Within r2SCAN, an interstitial Co atom in C54 TiSi<sub>2</sub> is found to have a binding energy E<sub>b</sub> of one inserted Co atom of -0.70 eV, a volume occupied by a single inserted Co atom of 15.8 Å³ and a Co-induced change in net cell magnetic moment (one atom added) of 0.00 Bohr magnetons.

An interstitial Co atom in ordered Sn<sub>0.125</sub>Ge<sub>0.875</sub> [P-43m, No. 215] was studied in r2SCAN, where its binding energy E<sub>b</sub> of one inserted Co atom equals -2.08 eV, its volume occupied by a single inserted Co atom equals 10.7 Å³ and its Co-induced change in net cell magnetic moment (one atom added) equals 1.2 Bohr magnetons.

An interstitial Co atom in Ti<sub>5</sub>Si<sub>2</sub>Sb [I4/mcm, No. 140] was studied in PBEsol, where its binding energy E<sub>b</sub> of one inserted Co atom equals -0.70 eV, its volume occupied by a single inserted Co atom equals 11.3 Å³ and its Co-induced change in net cell magnetic moment (one atom added) equals 0.00 Bohr magnetons.

Within PBEsol, an interstitial Co atom in Zr<sub>5</sub>N<sub>2</sub> [C2/c, No. 15] is found to have a binding energy E<sub>b</sub> of one inserted Co atom of -0.77 eV, a volume occupied by a single inserted Co atom of 11.6 Å³ and a Co-induced change in net cell magnetic moment (one atom added) of 0.00 Bohr magnetons.

Within r²SCAN+rVV10, an interstitial Co atom in Mg<sub>2</sub>ZnTe<sub>3</sub> [Cc, No. 9] is found to have a binding energy E<sub>b</sub> of one inserted Co atom of -2.70 eV, a volume occupied by a single inserted Co atom of 5.7 Å³ and a Co-induced change in net cell magnetic moment (one atom added) of 1 Bohr magnetons.

An interstitial Co atom in GaGe<sub>2</sub>Sb [I-42d, No. 122] was studied in r²SCAN+rVV10, where its binding energy E<sub>b</sub> of one inserted Co atom equals -2.04 eV, its volume occupied by a single inserted Co atom equals 8.5 Å³ and its Co-induced change in net cell magnetic moment (one atom added) equals 1.09 Bohr magnetons.

An interstitial Co atom in Nb<sub>3</sub>Al<sub>2</sub>C [P4<sub>1</sub>32, No. 213] was studied in r2SCAN, where its binding energy E<sub>b</sub> of one inserted Co atom equals -2.81 eV, its volume occupied by a single inserted Co atom equals 13.0 Å³ and its Co-induced change in net cell magnetic moment (one atom added) equals 0.00 Bohr magnetons.